Computed values

Y2IrIn (P4/mmm), (110) surface, 9.7 Å film; BEEF-vdW (remark: doubtful: it includes the strain energy of another functional's geometry); surface energy 1.0 J/m2
TiAl2 (I41/amd), (001) surface, 18.1 Å film; r2SCAN+rVV10; density of states within about 0.2 eV of the Fermi level 0.409 states/eV per atom
Al$_{2}$Ge$_{2}$O$_{7}$ (P2$_{1}$/m, monoclinic), Si-on-Ge substitution (site 1 of 2), 1 in 8; HSE06; substitution energy -3.3 eV
Ga$_{2}$LaGe$_{2}$(11-20) surface (P-3m1, trigonal), 6.6 Å film; PET-OMat-S (machine-learned potential); surface energy 0.7 J/m2
ZnCa$_{2}$NAs (P2$_{1}$/m, monoclinic); r2SCAN; calculated band gap 1.0 eV
TiMoGe4 (C2/m), Zr substituting for Ti, 1 in 6; HSE06; substitution energy -0.1 eV
AlSb (P42/mnm), neutral He interstitial, 32-atom cell; LDA; calculated widest gap near the Fermi level 0.674 eV; calculated gap between filled and empty levels 0.674 eV [experiment: undoped AlSb (F-43m): band gap 1.63 eV (300 K)]
Zn$_{4}$CdSeS$_{3}$Te (C2, monoclinic); LDA (remark: doubtful: it includes the strain energy of another functional's geometry); formation energy -0.7 eV/atom